zinc-blende AlP, As<sub>Al</sub> defect / r2SCAN / Bader charge on As for defect charge state q = +2 0.28 e / Bader charge on As for defect charge state q = +1 0.33 e / Bader charge on As for defect charge state q = 0 0.37 e
4H-SiC (P6<sub>3</sub>mc, hexagonal), N<sub>C</sub> defect, 4H, hex. C site, net charge +1, excl. free-carrier scattering, orientation avg. / r2SCAN + T-matrix and Boltzmann transport (remark: this method missed its lab check on dopants that give free carriers; the defect's scattering is probably a little low) / critical defect concentration for a 10% drop in κ<sub>L</sub> at 300 K 3.2e+20 cm⁻³